First-principles data

At the r2SCAN ΔSCF level, a Zn atom (neighbours O at 1.89 and 1.89 Å; H at 1.60 Å; nearest metal Zn at 2.81 Å; 1.6 Å from the defect) at an O vacancy holding two H (charge 0; as two H on metals; the missing O was bonded to 2 In and 2 Zn; nearest metals Zn at 1.9 Å, In at 2.2 Å, In at 2.5 Å, Zn at 2.7 Å and Zn at 3.6 Å) in amorphous In-Zn-O with In:Zn = 1:5 (remark: not checked against measurements; a learned potential made the glass) shows a Zn 2p chemical shift in binding energy, referenced to the average of all Zn sites in the defect-free film of 0.96 eV.

At the ωB97X-D3(BJ) level, the gas-phase abstraction Ru(acac)3 + OH → Ru(CH3C(O)CHC(CH2)O)(acac)2 + H2O (acac: acetylacetonate) shows a Ru Hirshfeld charge (first product) of 0.57 e, a distance between the newly bonded O and H atoms in the second product of 0.96 Å, a Mayer bond order (MBO) of the newly formed O–H bond in the second product of 1.00 and a Hirshfeld charge at the O center of the second product of -0.33 e.

According to LAK on r2SCAN geometries, ZnO (space group P63mc) doped with 2.6×10²¹ cm⁻³ P (6.25% of the Zn sublattice) (periodic neutral doping, host r2SCAN lattice, single mirror plane at the site, without spin-orbit coupling) (remark: not checked against measurements; one dopant per cell can't show mixed charge states) has a number of conduction electrons per impurity atom of 1.

According to rev-vdW-DF2, the SiCl₃I–MoSi₂(110) adsorption system (tetragonal substrate, molybdenum/silicon surface termination) has a zero-point energy change on adsorption (ΔZPE) of -0.02 eV, a sum of net atomic Bader charges over the adsorbate of -0.83 e, an adsorption-induced work function shift Δφ for a surface area of 1.25 nm² per adsorbate of 0.59 eV and a highest-frequency harmonic mode of the adsorbate of 489 cm-1.

According to optB86b-vdW, Te-In-In-Se-Se-In-In-Te (bottom to top) In₂SeTe bilayer of GaSe-type layers in AbbA CbbC stacking (stacking order: bottom → top, anions: uppercase) (remark: not checked against measurements; sensitive to the choice of valence shells) has a relative energy with respect to AbbA BaaB stacking of -17.81 meV per unit cell and an interlayer separation measured between the facing planes of atoms of 2.835 Å.

At the PBEsol level, Cu diffusion along the coincidence interface of Ru(0001) with N-terminated wurtzite AlN(000-1) (periodic interface cell with 4:3 surface cells, 30° between the lattices, AlN strain 0.5% × 0.5%) (remark: the same calculation in r2SCAN missed its lab check; an idealized interface) shows a Q = E_f + E_m along [21̄1̄0] (E_f = 0 if no defect must form) of 3.29 eV, a Q = E_f + E_m along [011̄0] (E_f = 0 if no defect must form) of 3.29 eV, a minimum activation energy over directions, referenced to bulk diffusion of -1.73 eV and an activation energy in the easiest direction minus the bulk value, plus the segregation energy of -2.41 eV.

According to rev-vdW-DF2//r2SCAN+rVV10, the reaction Zr(NH2)4* → Zr vacancy + Zr(NH2)4(g) at a top Zr atom (originally bonded to 6 F; already out on the surface, 6.4 Å from its lattice site) on fluorinated (1̄11) surface of monoclinic ZrO₂ with 18.0 F atoms per nm² (with surface reconstruction, 1.33 nm² surface cell) (remark: not checked against measurements; a state may be metastable; includes a rearrangement of the surface; the surface has many rebuilt forms, and lower ones may exist; the surface is metastable, as it has a lower form) has a desorption energy of the etching product of 3.95 eV.

At the r2SCAN molecular dynamics level, one impact of a neutral 25 eV Ar atom on β-Si3N4(0001) with 6.0 F and 6.0 NH per nm² (incident along the normal, on a line that passes 0.15 Å from H 0.7 Å above the top and 0.52 Å from N 0.2 Å below the top, slab at 0 K, depths below the host's highest atom, negative above it) (remark: the slab is thin for this impact; one trajectory, not a mean) shows a projectile depth d(t = 1.2 fs) of -3.64 Å, a projectile depth d(t = 7.1 fs) of -2.99 Å, a projectile depth d(t = 13 fs) of -2.34 Å, a projectile depth d(t = 19 fs) of -1.73 Å, a projectile depth d(t = 26.7 fs) of -1.12 Å and a projectile depth d(t = 27.6 fs) of -1.06 Å.

At the PBE0-D3(BJ)/SMD//B3LYP-D4 level, the breaking of the Si–O bond by aqueous H₃PO₄ in a Si(NH₂)(OH)₂-OSiH₃ cluster representing silicon oxynitride (3 added explicit waters, c(etchant) = 1 mol/L, associative path instead of the lowest path located) (remark: this method missed its lab check; rough, as a constrained structure stands in for a saddle) shows a ΔG‡ at 25 °C (maximum rise in G from the reactants or any prior minimum) of 64.5 kJ mol⁻¹.

According to r²SCAN, the Ti-on-Al substitutional defect at a CsCl-type NiAl Σ5 (210)[001] symmetric tilt CSL boundary (number of solute atoms per unit GB area = 5.45 nm⁻²) has a minimum Ti-Ni distance of 2.46 Å, a smallest distance between two Ti atoms of 2.86 Å, a minimum Ti-Al distance of 2.92 Å, a q_Bader(Ti solute) of 1.33 e and a normal expansion relative to the clean grain boundary of 0.00 Å.

At the PBEsol on rescaled r2SCAN geometries level, a freestanding 0.88 nm thick membrane with (110) surface orientation, made of tetragonal Al₃Os₂ in #139 (4-layer slab) (remark: this method missed its lab check on elements' work functions) shows a work function of 4.87 eV.

At the PBEsol on HSE06 geometries level, a Ru-on-Sn substitution in rutile tin dioxide in #136 (charge +1, spin 3/2, about D2h symmetry, nucleus: O with 3 Sn at 2.06 to 2.07 Å, 4.25 Å from the atom with the most spin, mean of 8 alike) shows a ¹⁷O isotropic hyperfine coupling constant of -0.49 MHz, a ¹⁷O dipolar hyperfine coupling T (A∥ = a_iso + 2T) of -0.36 MHz, an oxygen-17 quadrupole coupling constant (QCC) of 6.53 MHz and a ∫(ρ↑ − ρ↓) dV over the atom's Voronoi cell of 0.005 electrons.

At the DD-PBE0 on HSE06 geometries level, a Na-on-Al substitution in alpha-alumina in #167 (charge +1, spin 3/2, about C3 symmetry, nucleus: O with 3 Al at 1.86 to 1.96 Å and 1 Na at 2.12 Å, with the most spin, mean of 3 alike) (remark: the ground state is unsure) shows a ¹⁷O isotropic hyperfine coupling constant of -18.6 MHz, a ¹⁷O dipolar hyperfine coupling T (A∥ = a_iso + 2T) of -35.2 MHz, an oxygen-17 quadrupole coupling constant (QCC) of -11.1 MHz and a ∫(ρ↑ − ρ↓) dV over the atom's Voronoi cell of 0.648 electrons.

According to harmonic transition-state theory on r2SCAN+rVV10//rev-vdW-DF2, RuCl₂(CO)₃(ads) → RuCl(CO)₃(ads) + Cl(ads) on Ru(0001) at an O precoverage of 7.9 nm⁻² (surface cell area 1.02 nm²) (remark: the same calculation in rev-vdW-DF2 missed its lab check on clean surfaces' barriers; the barrier may be too high, as the path starts above the reactants' lowest state; may be too fast, as any rise to the separated fragments isn't counted) has a log10(k_1/s⁻¹), forward step, T = 200 °C of 3.5, a log10(k_1/s⁻¹), forward step, T = 300 °C of 5.1, a log10(k_1/s⁻¹), forward step, T = 400 °C of 6.1 and a log10 of the reactive sticking coefficient at 300 °C, neglecting site blocking by the layer of 0.0.

At the r2SCAN (VASP) level, Be_Au at the (111) CTB in cubic Au (gold) in #225 (relative to the bulk site) (remark: not checked against measurements; a lower structure may be missing) shows a segregation energy in a hexagonally stacked layer 0.0 Å from the fault centre of 0.009 eV, a site energy at 2.4 Å from the fault center (cubic stacking) of 0.000 eV and a site energy at 4.8 Å from the fault center (cubic stacking) of -0.006 eV.

At the ωB97X-D3(BJ) level, gaseous MnCp(C2H4)(CO)2 (name: dicarbonyl(cyclopentadienyl)(ethylene)manganese) shows a Mn Hirshfeld charge of 0.04 e, a net Hirshfeld charge on the C₅H₅ ligand of 0.07 e, a Hirshfeld group charge of the ethene (C2H4) moiety of -0.02 e and a Hirshfeld charge per carbonyl ligand of -0.05 e.